| formula | case | theory | remark | log D (base 10, D in cm²/s) at 100 °C with EF pinned at the CBM and trapping in the -1 charge state | log D (base 10, D in cm²/s) at 200 °C with EF pinned at the CBM and trapping in the -1 charge state | log D (base 10, D in cm²/s) at 300 °C with EF pinned at the CBM and trapping in the -1 charge state | log D (base 10, D in cm²/s) at 400 °C with EF pinned at the CBM and trapping in the -1 charge state |
|---|---|---|---|---|---|---|---|
| H_i defect in amorphous Sn-Zn oxide, cation ratio Sn:Zn = 1:2 | mean of the samples | HSE06 + transition-state theory with r2SCAN prefactors | a learned potential made the glass; the activation energy is too high, to judge by measurements on In-Ga-Zn oxides | -16.6 | -13.4 | -11.4 | -9.9 |
| interstitial H in a-InGaZnO₄ at a reduced density of 4.75 g/cm³ | independent structural model 7 with 168 atoms | DD-PBE0 + transition-state theory with r2SCAN prefactors | a learned potential made the glass; the activation energy is too high, to judge by measurements | -34.2 | -27.4 | -22.9 | -19.8 |
| H_i defect in amorphous Ga-Zn oxide, cation ratio Ga:Zn = 2:1 | independent structural model 1 with 168 atoms | HISS + transition-state theory with r2SCAN prefactors | a learned potential made the glass; the activation energy is too high, to judge by measurements | -26.4 | -20.8 | -17.2 | -14.7 |